Simulation summary

Task: estimate the HSE06 result for MoWOsTe₄ (P1̄, No. 2).
Answer: mean W–neighbor distance (9 nearest neighbors) 2.732 Å